{"formula": "cubic Fr2NaCmI6", "sg": "Fm-3m, cubic", "xc": "r²SCAN+rVV10", "Cm 6d PDOS per atom integrated over occupied states": 1.9, "Cm 5f PDOS per atom integrated over occupied states": 7.2, "occupied Cm 5f band center relative to the VBM [eV]": -2.41, "I 5p orbital occupancy per atom": 5.5, "occupied I 5p band centre relative to the VBM [eV]": -1.13}
{"formula": "orthorhombic Pd6Cu5Se", "sg": "Immm, orthorhombic", "xc": "r2SCAN", "Pd 4d orbital occupancy per atom": 9.4, "occupied Pd 4d band center relative to the Fermi level [eV]": -2.90, "Cu 3d orbital occupancy per atom": 9.8, "occupied Cu 3d band center relative to the Fermi level [eV]": -2.18, "Se 4p orbital occupancy per atom": 4.2, "occupied Se 4p band center relative to the Fermi level [eV]": -5.74}
{"formula": "rhombohedral ScFeCo2", "sg": "R-3m, rhombohedral", "xc": "r2SCAN", "Sc 3d orbital occupancy per atom": 1.9, "occupied Sc 3d band center relative to the Fermi level [eV]": -2.16, "Fe 3d orbital occupancy per atom": 6.7, "occupied Fe 3d band center relative to the Fermi level [eV]": -2.90, "Co 3d orbital occupancy per atom": 7.8, "occupied Co 3d band center relative to the Fermi level [eV]": -2.52}
{"formula": "triclinic C8H34Al2N6O16P4", "sg": "P-1, triclinic", "xc": "r²SCAN+rVV10", "N 2p orbital occupancy per atom": 4.0, "occupied N 2p band centre relative to the VBM [eV]": -6.46, "H 1s orbital occupancy per atom": 0.6, "occupied H 1s band centre relative to the VBM [eV]": -5.72, "Al 3p orbital occupancy per atom": 0.7, "occupied Al 3p band centre relative to the VBM [eV]": -4.67}
{"formula": "monoclinic Lu2O2ICl", "sg": "C2/m, monoclinic", "xc": "r²SCAN+rVV10", "I 5p orbital occupancy per atom": 5.3, "occupied I 5p band centre relative to the VBM [eV]": -1.24, "Cl 3p orbital occupancy per atom": 5.4, "occupied Cl 3p band centre relative to the VBM [eV]": -2.40}
{"formula": "triclinic NaMnAm3Ti3O12", "sg": "P1, triclinic", "xc": "r²SCAN+U", "Ti 3d orbital occupancy per atom": 1.9, "occupied Ti 3d band centre relative to the VBM [eV]": -5.09, "O 2p orbital occupancy per atom": 4.9, "occupied O 2p band centre relative to the VBM [eV]": -4.23}
{"formula": "tetragonal Sr2ScPd4Sn3", "sg": "P-4m2, tetragonal", "xc": "r2SCAN", "Sc 3d orbital occupancy per atom": 1.7, "occupied Sc 3d band center relative to the Fermi level [eV]": -2.02, "Pd 4d orbital occupancy per atom": 9.4, "occupied Pd 4d band center relative to the Fermi level [eV]": -3.30, "Sn 5s orbital occupancy per atom": 1.5, "occupied Sn 5s band center relative to the Fermi level [eV]": -7.61}
{"formula": "tetragonal YTi2Rh3", "sg": "P4/mmm, tetragonal", "xc": "r2SCAN", "Y 4d orbital occupancy per atom": 2.1, "occupied Y 4d band center relative to the Fermi level [eV]": -2.08, "Ti 3d orbital occupancy per atom": 2.7, "occupied Ti 3d band center relative to the Fermi level [eV]": -2.88, "Rh 4d orbital occupancy per atom": 8.3, "occupied Rh 4d band center relative to the Fermi level [eV]": -3.19}
{"formula": "tetragonal VMnB4", "sg": "I-4m2, tetragonal", "xc": "r2SCAN", "V 3d orbital occupancy per atom": 3.9, "occupied V 3d band center relative to the Fermi level [eV]": -3.06, "Mn 3d orbital occupancy per atom": 5.6, "occupied Mn 3d band center relative to the Fermi level [eV]": -3.36, "B 2p orbital occupancy per atom": 2.6, "occupied B 2p band center relative to the Fermi level [eV]": -6.06}
{"formula": "tetragonal La5Sb2AsN", "sg": "P4/mmm, tetragonal", "xc": "r²SCAN+rVV10", "Sb 5p orbital occupancy per atom": 3.7, "occupied Sb 5p band center relative to the Fermi level [eV]": -2.62, "As 4s orbital occupancy per atom": 1.5, "occupied As 4s band center relative to the Fermi level [eV]": -10.28, "As 4p orbital occupancy per atom": 3.8, "occupied As 4p band center relative to the Fermi level [eV]": -2.30}
{"formula": "Cr3RhAs4", "sg": "P2/m", "xc": "r2SCAN", "Cr 3d orbital occupancy per atom": 4.9, "occupied Cr 3d band center relative to the Fermi level [eV]": -2.41, "Rh 4d orbital occupancy per atom": 8.3, "occupied Rh 4d band center relative to the Fermi level [eV]": -3.11, "As 4s orbital occupancy per atom": 1.6, "occupied As 4s band center relative to the Fermi level [eV]": -11.54}
{"formula": "cubic Mg3Co3Si8", "sg": "F-43m, cubic", "xc": "r2SCAN", "Co 3d orbital occupancy per atom": 8.1, "occupied Co 3d band center relative to the Fermi level [eV]": -1.96, "Si 3p orbital occupancy per atom": 3.0, "occupied Si 3p band center relative to the Fermi level [eV]": -3.96}
{"formula": "rhombohedral Cs3Ac3ThSe8", "sg": "R-3m, rhombohedral", "xc": "r²SCAN+rVV10", "Th 5f orbital occupancy per atom": 0.6, "occupied Th 5f band centre relative to the VBM [eV]": -0.47, "Se 4p orbital occupancy per atom": 4.8, "occupied Se 4p band centre relative to the VBM [eV]": -0.93}
{"formula": "Mn2Fe4GeSi", "sg": "R-3m", "xc": "r2SCAN", "Ge 4p orbital occupancy per atom": 3.4, "occupied Ge 4p band center relative to the Fermi level [eV]": -4.58, "Si 3p orbital occupancy per atom": 3.3, "occupied Si 3p band center relative to the Fermi level [eV]": -4.58}
{"formula": "NaCrAsO", "sg": "Pmma", "xc": "r2SCAN", "O 2p orbital occupancy per atom": 5.0, "occupied O 2p band center relative to the Fermi level [eV]": -4.31}
{"formula": "tetragonal Ca5Ag3", "sg": "I4/mcm, tetragonal", "xc": "r2SCAN", "Ag 4d orbital occupancy per atom": 9.9, "occupied Ag 4d band center relative to the Fermi level [eV]": -5.03}